Simulation summary

(1 0 0) PuCu2Si2 surface (#139), film 7.9 angstroms in thickness | DFT-PBEsol (remark: not the ground state) | average DOS within approximately ±0.2 eV of the Fermi level 1.815 states/eV per atom | spin polarization ratio near the Fermi energy 82.48 % | largest local magnetic moment (spin contribution) 5.108 μ_B